Within one-shot HSE06 on r2SCAN+rVV10 orbitals and geometries, a cubic ZrO2 (111) slab model (space group P-43m, 5 cation layers, no substrate) (at +3% biaxial strain, bare, held to its symmetry) (remark: this method missed its lab check; keeps its phase only while its symmetry is held; the k-mesh can miss a band edge) is found to have an ionisation energy (from the bulk band edge, polarization's positive face) of 8.08 eV and an ionisation energy (from the bulk band edge, polarization's negative face) of 8.00 eV.